We ran r2SCAN on trigonal La$_3$Al$_4$Ge$_6$ in P$\bar{3}$m1 and found that its volume-normalized absorption cross section of a small nanosphere in water (400–700 nm) is 12 μm²/μm³ and its volume-normalized absorption cross section of a small nanosphere in water (700–1350 nm) is 6.5 μm²/μm³. We ran r2SCAN+rVV10 on PtPSe4 in C2/m and found that its volume-normalized absorption cross section of a small nanosphere in water (400–700 nm) is 7.6 μm²/μm³ and its volume-normalized absorption cross section of a small nanosphere in water (700–1350 nm) is 3.1 μm²/μm³.